First-principles data

Formula & Symmetry & Case & Method & Remark & Electron affinity (EA) [eV] & experiment \\
\hline
Pd2TeSe3 & P2_1 & (100) surface, film thickness 6.1 Å & PBE & - & 4.31 & - \\
HgMnSeTe & P3m1 & (11-20) surface, film thickness 8.8 Å & rev-vdW-DF2 & not the ground state & 4.88 & - \\
MoWS3Te & Pmn2_1 & ultrathin sheet, 2-layer-thick film & HSE06@PBE & doubtful & 4.87 & - \\
HfSiC2 & P3m1 & (11-20) surface, film thickness 6.7 Å & PBEsol & - & 2.67 & - \\
HInO2 & Pmn2_1 & (100) surface, film thickness 4.9 Å & HSE06@PBE & - & 4.30 & - \\
Zn5S3Se2 & R3m & (11-20) surface, 5.8 Å film & PBEsol & - & 3.55 & - \\
NbLiO3 & C2/c & (001) surface, film thickness 19.6 Å & r2SCAN & - & 3.28 & NbLiO3 (R3c): electron affinity 1.5 eV \\
zinc-blende SiC & - & (110) surface, H-terminated 4.6 Å slab & SCAN & - & 2.35 & - \\
InGaS2 & P-3m1 & sheet, 2 layers & PBE0@PBE & - & 3.73 & - \\
SnPbSe2 & R-3m & (11-20) surface, film thickness 4.3 Å & PBEsol & - & 3.47 & - \\
α-SnS & Pnma & sheet, 2 layers & r²SCAN+rVV10 & - & 3.30 & SnS (Pnma): electron affinity 3.65 eV (single crystal, 300 K, XPS and IPES) \\
β-HgS & F-43m & (110) surface, 12.5 Å film & vdW-DF-cx & - & 5.18 & - \\
rock-salt SnTe & Fm-3m & (110) surface, 9.1 Å film & MS2 & - & 4.03 & SnTe (Fm-3m): electron affinity 4.2 eV (8e+20 carriers per cm³, from Al-Al2O3-SnTe junction, tunnelling) \\
GeSi2N4 & P21/m & (010) surface, 5.9 Å film & PBEsol & - & 4.55 & - \\
CeSrO3 & P3m1 & (11-20) surface, film thickness 3.9 Å & PBE & - & 2.56 & - \\
karrooite (Ti2MgO5) & - & (001) surface, film thickness 5.1 Å & PBE & - & 3.27 & - \\
Zr2HfSe6 & R-3 & ultrathin sheet, 1-layer-thick film & LDA & - & 5.37 & - \\
C2Si & P3m1 & (11-20) surface, film thickness 5.9 Å & PW91 & - & 4.74 & - \\
alpha-Ga2O3 & R-3c & (0001) surface, film thickness 9.0 Å & PBEsol & - & 4.06 & Ga2O3 (β): electron affinity 4 eV (bulk) \\
cuprite Cu2O & - & (111) surface, film thickness 7.4 Å & PBEsol+D3 & - & 4.32 & Cu2O (Pn-3m): electron affinity 3.1 eV (approximate value) \\
Al2Ga3As5 & Imm2 & (100) surface, film thickness 6.1 Å & SCAN & - & 4.85 & - \\
Ga2AlP2Sb & I-4m2 & (100) surface, 8.1 Å film & PBE & - & 4.06 & - \\
BN & F-43m & (110) surface, 12.7 Å film & PBE0@PBE & - & 3.28 & BN (cubic, F-43m): electron affinity -0.3 eV \\
InCuS2 & P3m1 & (11-20) surface, film thickness 5.9 Å & PBE+D3(BJ) & - & 4.59 & InCuS2 (chalcopyrite, I-42d): electron affinity 4.04 eV \\
PbS & P63mc & (11-20) surface, 8.2 Å film & PBEsol & - & 3.62 & PbS (Fm-3m): electron affinity 4.6 eV (300 K) \\
Sb2Se2Te & R3m & ultrathin sheet, 3-layer-thick film & r²SCAN+D4 & doubtful & 4.14 & - \\
ZrHf3SSe7 & Cm & ultrathin sheet, 1-layer-thick film & PW91 & - & 5.16 & - \\
chalcopyrite BeSiAs2 & - & (110) surface, film thickness 11.3 Å & WC & - & 4.76 & - \\
ilmenite-type TiZnO3 & - & (0001) surface, film thickness 9.2 Å & WC & - & 3.31 & - \\
SiAs & - & ultrathin sheet & PBEsol & - & 3.79 & - \\
rhombohedral MoS2 & - & ultrathin sheet, 2-layer-thick film & HSE06@PBE & doubtful & 3.85 & MoS2 (P63/mmc): electron affinity 4 eV \\
BAlN2 & Pmn2_1 & (010) surface, film thickness 15.1 Å & RPBE & - & 4.49 & - \\